Simulation summary

With r2SCAN+rVV10, we obtain for neutral W on the Se site (site 3 of 7) in W2Re2SSe7 (P1, no. 1) (24-atom supercell) a mean outward relaxation of the nearest neighbours around the defect of 0.039 angstrom and a displacement d_max of the most displaced host atom of 0.344 angstrom.

With r2SCAN, we obtain for the (001) surface of IrSbTe (P213) (6.4 Å film) a conduction band minimum below the vacuum level of 4.46 eV.

Calculations on a sheet of Sn2Ge2S3Se5 (Pm) (3 layers) with PBEsol+D3 (remark: doubtful) yield a conduction band minimum below the vacuum level of 5.82 eV.

With PBEsol, we obtain for Li at the Cu position (next to 8 In and 2 Ni) in NiAgCu2In8 (C222, no. 21) (substituted fraction x = 1/6) an average DOS within approximately ±0.4 eV of the Fermi level of 0.394 states/eV per atom.

Calculations on a (11-20)-oriented surface of CuIrS2 (R-3m, no. 166) (14.3 Å thin film) with optB86b-vdW yield a conduction band minimum below the vacuum level of 5.16 eV.

Calculations on Cs3KNiO4 (Cm, no. 8) with PBEsol yield a mean atomic volume of 21.6 Å³/atom.

Calculations on the (010) surface of MgCd3S2Te2 (Cm) (6.5 Å film) with PBEsol yield an ionization potential of 5.59 eV.

With PBEsol, we obtain for Nb3Al8 (C2/m, no. 12) a formation energy per atom of -0.34 eV/atom.